First-principles data

HSE run on diamond cubic elemental silicon, Se(Si)–O(i) complex, charge +1, spin 1/2, about Cs symmetry, nucleus: Si with 3 Si at 2.33 to 2.35 Å and 1 Se at 2.59 Å, with the most spin, mean of 2 alike (remark: probably depends on the cell's size; the isotropic part lacks core polarization) finished: Fermi-contact hyperfine coupling a for silicon-29 = -52.7 MHz, silicon-29 dipolar hyperfine coupling constant (A∥ − A_iso)/2 = -17.8 MHz
r2SCAN on HSE06 geometries run on 4H-carborundum (P6_3mc, #186), Cl(C)–Ti(Si) complex, 4H polytype, charge +2, spin 1/2, on the quasi-cubic site of C and the quasi-cubic site of Si, about Cs symmetry, nucleus: Si with 4 C at 1.82 to 1.91 Å, 3.23 Å from the atom with the most spin, mean of 2 alike (remark: the isotropic part lacks core polarization) finished: Fermi-contact hyperfine coupling a for silicon-29 = -12.5 MHz, silicon-29 dipolar hyperfine coupling constant (A∥ − A_iso)/2 = -0.93 MHz
HSE run on α-quartz SiO2 (P3221), N on O's site next to interstitial Li, charge +1, spin 1/2, about C1 symmetry, nucleus: Si with 3 O at 1.60 to 1.61 Å and 1 N at 1.73 Å, 1.73 Å from the atom with the most spin (remark: the isotropic part lacks core polarization) finished: Fermi-contact hyperfine coupling a for silicon-29 = 34.6 MHz, silicon-29 dipolar hyperfine coupling constant (A∥ − A_iso)/2 = -0.58 MHz